formula  space group  system  functional  remark  result  experiment
Cu₄SiS₄  P-43m  -  r2SCAN+rVV10  -  atomic volume 16.0 Å³ per atom  -
Li₂ReO₃  R-3c  -  r2SCAN+rVV10  -  maximum altermagnetic splitting ΔE_max 0.23 eV; mean altermagnetic spin-splitting energy ⟨ΔE⟩ 0.038 eV; energy by which the lowest altermagnetic ordering is favored over its best non-AM competitor 84.5 meV per magnetic atom  -
RbVP2S7  C2  -  r2SCAN+rVV10  -  crystallographic density Dx 2.68 g/cm^3; E_hull (compound itself excluded from the hull) -27 meV per atom; E_coh per atom 3.89 eV/atom  -
lutetium orthoaluminate  Imma  -  DFT-r2SCAN  -  crystallographic density Dx 8.37 g/cm^3; E_hull (compound itself excluded from the hull) 57 meV per atom; E_coh per atom 6.85 eV/atom  LuAlO3 (perovskite, Pnma): density = 8.34 g/cm³ (single crystal)
thoreaulite (SnTa₂O₆)  -  -  r2SCAN+rVV10  -  ΔEf -2.79 eV/atom  -
YCuSi  P6₃/mmc  -  DFT-r2SCAN  -  ΔEf -0.74 eV/atom  -
Sb₆O₁₃  Cm  -  r2SCAN+D3  -  net magnetic moment μ 0.00 μ_B/atom  -
Li₅PrO₄  I-4  permittivity: PBEsol  an optimally tuned hybrid (PBE-based, from PBEsol's permittivity)  4f levels left out  calculated Eg,dir − Eg,fund (OT hybrid functional) 0.31 eV; tuned short-range exact-exchange admixture 29.3 %; position variance ⟨r²⟩ − ⟨r⟩² of the tuning Wannier function 1.26 Å²  -
EuInBS₄  P-42c  -  r2SCAN+rVV10  the magnetic order is undecided  net magnetic moment μ 0.00 μ_B/atom  -
Y₅CAs₃  R3m  without spin polarization  DFT-r2SCAN  -  crystallographic density Dx 5.15 g/cm^3; E_coh per atom 5.33 eV/atom; electronic density of states at the Fermi level N(EF) 0.391 per eV per atom  -
TlGd4O4Br  P42/mmc  -  DFT-r2SCAN  -  atomic volume 19.9 Å³ per atom  -
TlPb2SbTe4  Cmmm  -  DFT-r2SCAN  -  atomic volume 34.5 Å³ per atom  -